{"compound": "β-Si3N4(0001) with 6.0 NH2 and 6.0 NH per nm²", "system": "band of the twist of NH2 bonded to two Si (mixed with the Mo-N stretch of N bonded to Mo and Si; the higher in wavenumber of 2 such; one mode per cell) at the reacting site after the step N-MoF5* + NH3 → N-MoF4(NH2)* + HF (earlier: MoF6 binds at N-H and loses F as HF; one surface proton had also moved), 1.5 nm² cell", "method": "r²SCAN+rVV10", "remark": "the product may have lower forms", "portion of the band attributable to the stated motion [%]": 58}
{"compound": "H-terminated Si(100)-(2×1) (one H per dimer atom)", "system": "band of the umbrella of CH3 bonded to C (3 modes per cell) at the reacting site after the step Si-H* + Hf(NEtMe)4 → Si-Hf(NEtMe)3* + HNEtMe, in-plane cell area of 1.2 nm²", "method": "r²SCAN+rVV10", "remark": "the product may have lower forms", "portion of the band attributable to the stated motion [%]": 73}
{"compound": "(101) surface of α-cristobalite SiO₂ with 4.9 Q³ silanols/nm²", "system": "band of the skeletal bend at Mo bonded to three N and O (mixed with the skeletal bend at C bonded to three C and N; Mo-N stretch of N bonded to C and Mo; the higher in wavenumber of 2 such; one mode per cell) at the reacting site after the step O-H* + Mo(NtBu)2(NMe2)2 → O-Mo(NtBu)2(NMe2)* + HNMe2, in-plane cell area of 1.6 nm²", "method": "r²SCAN+rVV10", "remark": "the product may have lower forms", "portion of the band attributable to the stated motion [%]": 32}
{"compound": "hydroxylated α-Al₂O₃(0001) surface with 15.3 bridging OH groups per nm²", "system": "band of the antisymmetric Mo-F stretch of F bonded to Mo (4 modes per cell) at the reacting site before the step O-MoF5* + H2O → O-MoF4(OH)* + HF (earlier: MoF6 binds at O-H and loses F as HF), in-plane cell area of 1.4 nm²", "method": "r²SCAN+rVV10", "remark": "less sure, as it couples to atoms that were held", "portion of the band attributable to the stated motion [%]": 69}
{"compound": "hydroxylated m-HfO₂(1̄11) with 2.3 terminal and 2.3 bridging OH groups per nm²", "system": "band of the skeletal bend at C bonded to two C and N (mixed with the Hf-N stretch of NH bonded to C and Hf; skeletal bend at Hf bonded to N and six O; the 4th highest in wavenumber of 4 such; one mode per cell) at the reacting site after the step OH* + aniline → NHPh* + H2O, in-plane cell area of 1.3 nm²", "method": "r²SCAN+rVV10", "remark": "the product may have lower forms; less sure, as it couples to atoms that were held", "portion of the band attributable to the stated motion [%]": 27}
{"compound": "Si0.5Ge0.5(100), with OH on each dimer's Si and H on its Ge, on alternate sides of the row", "system": "band of the bend of OH bonded to Si (mixed with the motion of the slab's own bonds; Si-O stretch of OH bonded to Si; 3 modes per cell), in-plane cell area of 1.2 nm²", "method": "r²SCAN+rVV10", "remark": "one random arrangement of the alloy", "portion of the band attributable to the stated motion [%]": 44}
{"compound": "bare AlN(10-10)", "system": "band of the antisymmetric deformation of CH3 bonded to Si (mixed with the antisymmetric deformation of CH3 bonded to Al and Si; 4 modes per cell) at the reacting site after the step SiMe3(NMe2) → SiMe3* + NMe2*, in-plane cell area of 0.9 nm²", "method": "r²SCAN+rVV10", "remark": "the product may have lower forms", "portion of the band attributable to the stated motion [%]": 66}
{"compound": "adsorbate-free Cu(111)", "system": "band of the rock of CH3 bonded to C (mixed with the C-C stretch of CH3 bonded to C; one mode per cell) at the reacting site after the step EtSH → SEt* + H* (EtSH dissociates at a bond to H), in-plane cell area of 0.9 nm²", "method": "r²SCAN+rVV10", "remark": "the product may have lower forms", "portion of the band attributable to the stated motion [%]": 55}
{"compound": "hydroxylated (0001) surface of hexagonal La₂O₃ with 10.0 OH groups per square nanometer", "system": "band of the bend of OH bonded to three La (mixed with the bend of OH bonded to two La; the 4th highest in wavenumber of 6 such; 5 modes per cell), in-plane cell area of 1.2 nm²", "method": "r²SCAN+rVV10", "remark": "one of several forms of this termination", "portion of the band attributable to the stated motion [%]": 70}
{"compound": "Ge(100)-(2×1) with 0.5 ML OH and 0.5 ML H (one of each on every dimer, OH all on one side of the row)", "system": "band of the rock of CH3 bonded to C (mixed with the rock of CH2 bonded to C and N; the 3rd highest in wavenumber of 3 such; one mode per cell) at the reacting site after the step O-H* + Hf(NEtMe)4 → O-Hf(NEtMe)3* + HNEtMe, in-plane cell area of 1.3 nm²", "method": "r²SCAN+rVV10", "remark": "the product may have lower forms", "portion of the band attributable to the stated motion [%]": 45}
{"compound": "adsorbate-free Ru(0001)", "system": "band of the twist of NH2 bonded to N and Ru (mixed with the rock of NH2 bonded to N and Ru; one mode per cell) at the reacting site after the step N2H4 → NHNH2* + H* (N2H4 dissociates at a bond to H), in-plane cell area of 1.0 nm²", "method": "r²SCAN+rVV10", "remark": "the product may have lower forms", "portion of the band attributable to the stated motion [%]": 69}